Within PBEsol + Landauer transport, F impurity at the bcc W Σ9 (114)[1-10] symmetric tilt GB (interstitial solute, 2.35×10¹⁴ atoms/cm²) (remark: the same calculation in r2SCAN missed its lab check on pure metals' clean boundaries; the functionals differ widely on the added resistance; may not be converged) is found to have a specific resistance added to the clean boundary's of 0.32 fΩ m², a specific resistance of 1.55 fΩ m², a mean electron reflection probability of 59.5 % and a Landauer conductance per area of 0.3849 ×10¹⁵ S/m².